DFT results

formula & system & method & remark & result \\
\hline
M-phase (P21/c) HfO$_{2}$ ($\bar{1}$11) film with 3 layers of metal ions and vacuum on both sides & clean slab with optimized in-plane lattice vectors, areas as cleaved & r2SCAN on r2SCAN+rVV10 geometries & not checked against measurements & surface energy (mean of both faces) 1.2 J/m2; energy relative to the bulk monoclinic (P21/c) phase 555.9 meV per cation; magnitude of the difference between its faces' vacuum levels 0.00 eV \\
a free-standing (-111) film of 5 cation layers cut from monoclinic (P21/c) ZrO2 & 2×1 cell, bare & r2SCAN+rVV10 & not checked against measurements & surface energy (mean of both faces) 1.4 J/m2; energy relative to the bulk monoclinic (P21/c) phase 377.6 meV per cation; magnitude of the difference between its faces' vacuum levels 0.00 eV \\
unsupported 3-cation-layer (110) slab cleaved from ferroelectric o-Hf$_{0.5}$Zr$_{0.5}$O$_{2}$ (Pca21) & [001] polar axis, Hf and Zr on alternating atomic planes, pristine surfaces & one-shot HSE06 on r2SCAN+rVV10 orbitals and geometries & not checked against measurements; it may have no barrier to the lower form; only metastable & surface energy (mean of both faces) 1.8 J/m2; energy relative to the bulk monoclinic (P21/c) phase 1453.3 meV per cation \\